First-principles data

PbCuF₄ in I4/mcm by r2SCAN -> magnitude of the Cu spin magnetic moment with spin-orbit coupling 0.75 μB
Tl₂YBiSe₄ in P2/m by r²SCAN+rVV10 -> hole effective mass at 6° from the c* axis 0.25 mₑ, m_h* perpendicular to that direction 0.52 mₑ
Y₄RhZn₂Al in R3̄m by r2SCAN -> NN Y–Rh separation 2.91 Å, NN Y–Zn separation 2.98 Å, NN Y–Al separation 3.11 Å
RbScSiSe₄ in P2₁/m by r²SCAN+rVV10 -> atomic volume 27.1 Å³ per atom